First-principles data

H diffusion along the Σ9 (221)[1-10] symmetric tilt grain boundary in bcc Mo by r2SCAN meta-GGA (remark: this method missed its lab check) → activation energy for migration of interstitial H along [11̄0] 0.51 eV, activation energy for migration of interstitial H along [114̄] 0.72 eV
H grain-boundary diffusion in the (112̄1)[11̄00] symmetric tilt GB of HCP Ti by RPBE (remark: the same calculation in r2SCAN missed its lab check) → activation energy for migration of interstitial H along [11̄00] 0.31 eV, activation energy for migration of interstitial H along [112̄6̄] 0.31 eV